Calculated properties

[r2SCAN+rVV10] film of cubic Fe3Si(111) on trigonal SrMg2Sb2(0001): shortest distance across = 2.59 Å, interface dipole = 0.44 eV